Calculations on SnGe2Se6 (C2/c) with r²SCAN+rVV10 yield an elastic modulus c11 of 45.5 GPa, an elastic modulus c12 of 17.8 GPa, an elastic modulus c13 of 12.7 GPa, an elastic modulus c22 of 29.0 GPa, an elastic modulus c23 of 18.8 GPa and an elastic modulus c33 of 36.8 GPa.
Calculations on tetragonal La2Cu3AuAs4 (P-4m2, no. 115) with DFT (r2SCAN) yield an average imaginary part of the interband relative permittivity (800–2500 nm) of 20.